dissociative electron attachment to gas-phase WSCl₄ yielding S⁻ and WCl₄ was studied in ωB97M-V//ωB97X-D3(BJ) (remark: not checked against measurements; unsure, as CCSD(T) disagrees), where its Eth (thermochemical, 0 K) equals 1.59 eV.
The reaction N-H* + Ru(cymene)(chd) → N-Ru(cymene)(chd·H)* (Ru(cymene)(chd) = (1,3-cyclohexadiene)(p-cymene)ruthenium) at a full inhibitor layer of acetic acid (bound by AcOH + NH2* → C2H3O2* + NH3; 4.3 per nm²), less one molecule per cell, on amorphous Si3N4 with 4.3 NH2 and 4.3 NH per nm² (1.16 nm² cell) was studied in optB88-vdW//r²SCAN+rVV10 (remark: not checked against measurements; a spectator ligand has slipped on or left its metal; an unconfirmed saddle; its edge-sharing tetrahedra may be unusually reactive; one patch of a glass that a learned potential made; the slab has a lower form), where its apparent barrier (transition state vs. separated reactants) equals 0.86 eV, its energy barrier with respect to the adsorbed state equals 2.18 eV and its transition-state destabilization by the inhibitor (positive if raised), inhibited minus uninhibited surface at their respective best sites equals 0.57 eV.
Within LAK on r²SCAN geometries, an O atom (bonded to 1 Ga and 2 Zn; 3.34 Å from the defect) at an O vacancy holding two H (charge +2; as one H on metal and a hydroxyl; the missing O was bonded to 2 In and 2 Zn; nearest metals Zn at 1.8 Å, In at 2.1 Å, In at 2.4 Å, Zn at 3.0 Å and Ga at 3.4 Å) in amorphous In-Ga-Zn-O (In:Ga:Zn = 1:1:2) (remark: such values missed their lab check; a learned potential made the glass) is found to have a ¹⁷O C_Q of 3.71 MHz.
RuO₄ on an amorphous SiO₂ film surface with [OH] = 4.1 nm⁻² (coverage 0.69 per nm², intact) was studied in rev-vdW-DF2//r²SCAN+rVV10 (remark: the same calculation in r2SCAN+rVV10 missed its lab check; one small patch, and a learned potential made the glass; the surface is metastable, as it has a lower form), where its ΔE_ads (negative means binding) equals -0.50 eV.
Within r²SCAN+rVV10 on r²SCAN geometries, interstitial Ge in amorphous Si₃N₄ (charge 0, mean over cells) (remark: not checked against measurements; a learned potential made the glass; the guest binds to a flaw of the glass in some cells; a lower path may be missing) is found to have an energy barrier to migrate 10 Å from the most stable site of 4.38 eV.
Within r²SCAN-D4//ωB97X-D3(BJ), gas-phase Co(CO)(NO)(PH₃) fragmentation yielding Co(CO)(PH₃) and NO (remark: not checked against measurements; the double hybrid and the other functionals disagree) is found to have a bond dissociation energy (BDE) at 0 K of 2.51 eV.
the reaction Ti(CH3C(CH2)CH3)Br3* → TiBr3* + CH3C(CH2)CH3* on Al-terminated γ-TiAl(110) was studied in RPBE//rev-vdW-DF2 (remark: may include the slab's own magnetism; the barrier may be far too high, as the path may not begin at the reactant's lowest pose; no saddle, as the path falls straight to the products; the top lies below the separated reactants or products), where its forward barrier on the proposed reaction coordinate, measured from the adsorbed reactant equals -0.24 eV.
The reaction AsH3(g) + Cl* → AsH2* + HCl(g) (exchange with a surface group; the two bonds swap partners) at a surface Ge atom next to Ge on Cl-covered Si(001)-2×1 (2.36 nm² cell) was studied in ωB97M-V//r²SCAN+rVV10 (remark: not checked against measurements), where its adsorption energy before reaction (negative if bound) equals -0.15 eV, its reaction energy from separated reactants to separated products equals -0.07 eV and its E(adsorbed products) − E(separated reactants), before desorption equals 0.06 eV.
Within transition-state theory on r²SCAN+rVV10, MoCl5 adsorbed on a full inhibitor layer of tris(dimethylamino)(methyl)silane (bound by SiMe(NMe2)3 → SiC5H15N2* + C2H6N*; 1.3 per nm²) on bare tungsten(110) (1.48 nm² cell, gas at 10 Pa) (remark: not checked against measurements; the inhibitors move aside, over an unknown barrier; with estimated vibrations) is found to have a log10 θ_mol,eq (fractional, non-reactive) at 400 °C of 0.0.
Within B3LYP-D4/C-PCM with no outer waters, aqueous-phase [NbO(O₂)(OH)₂(H₂O)₂]− (distorted pentagonal bipyramidal, singlet, ligand bound by 2 O; ligand, in any protonation state: peroxide) is found to have a Nb–O(ligand) bond length of 2.004 Å, a bond distance between niobium and the oxo oxygen of 1.759 Å, a Nb–OH distance of 2.046 Å, a shortest Nb–O(water) distance of 2.321 Å and a longest Nb–O(aqua) distance of 2.498 Å.
Within PBE0-D3(BJ), gaseous GaH3(NCMe) (NCMe: acetonitrile) is found to have a coordination bond length Ga-H, central atom to ligand of 1.562 Å, a coordination bond length Ga-N, central atom to ligand of 2.145 Å, a partial charge on the central Ga from IAO population analysis of 0.30 e and a QTAIM charge on the central Ga of 1.22 e.
polar orthorhombic (Pca21) Hf₀.₅Zr₀.₅O₂ with Al on 3.12% of the cation sites and Ta on 3.12% of the cation sites (stress-free, one quasi-random Hf15Zr15AlTaO64 cell, uniform polarization reversal with oxygen crossing the cation planes, through Pbcm) was studied in HSE06 on r²SCAN+rVV10 geometries (remark: not checked against measurements), where its ferroelectric switching barrier equals 178.6 meV per formula unit.